Computed values

According to DFT-HSE06, La$_2$IrRhB$_2$N$_2$ (0 0 1) (#115) (film 15.0 angstroms in thickness) (remark: doubtful) has a vacuum work function of 1.79 eV.

At the DFT-r2SCAN level, a (110) surface slab of V$_3$W$_6$Cr$_2$ (roughly 8 angstroms thick, using the ordered phase's crystallographic axes) shows a vacuum work function of 4.65 eV.

According to MVS, the (11-20) surface of Al2PAs (P-6m2) (7.3 Å film) has a vacuum work function of 5.97 eV.

According to DFT-r2SCAN, Y$_4$Ag (1 0 1) (#139) (film 10.4 angstroms in thickness) has a vacuum work function of 2.84 eV.

According to optB86b-vdW, the (100) surface of CaPt2AlSi (P4/nmm) (16.5 Å film) has a vacuum work function of 4.03 eV.

According to DFT (LDA), the (100) surface of Pd5Se (C2/m) (11.5 Å film) has a vacuum work function of 4.94 eV.

At the DFT-PBEsol level, Hf$_2$Sb (0 0 1) (#139) (film 4.7 angstroms in thickness) shows a vacuum work function of 3.60 eV.

At the DFT (LDA) level, ordered Cd$_{0.8}$Hg$_{0.2}$O (1 0 0) (#12) (film 9.6 angstroms in thickness) (remark: doubtful) shows a vacuum work function of 5.40 eV.

At the TASK level, TiCo$_3$ (1 0 0) (#139) (film 7.1 angstroms in thickness) (remark: doubtful) shows a vacuum work function of 3.72 eV.

According to DFT-PBEsol, V$_5$Cr$_3$ (1 1 0) (#123) (film 8.2 angstroms in thickness) has a vacuum work function of 4.83 eV.

According to DFT-PBEsol, Cs$_2$NaFeH$_6$ (11-20) (#164) (film 6.2 angstroms in thickness) has a vacuum work function of 2.00 eV.

According to DFT-PBEsol, WRuNiSi$_3$ (11-20) (#160) (film 7.8 angstroms in thickness) has a vacuum work function of 4.83 eV.

According to N12, LaAuGe (11-20) (#187) (film 11.0 angstroms in thickness) has a vacuum work function of 3.37 eV.

At the DFT-PBEsol level, FeCoPt$_4$Ni$_2$ (1 0 0) (#139) (film 5.7 angstroms in thickness) shows a vacuum work function of 5.32 eV.

According to DFT-HSE06, a (100)-oriented surface of URu2Si2 (I4/mmm) (8.2 Å film) (remark: not the ground state; doubtful) has a vacuum work function of 4.45 eV.

According to DFT-r2SCAN, the (10-10) surface of MgHf2Ni4Al (P-3m1) (7.1 Å film) has a vacuum work function of 3.91 eV.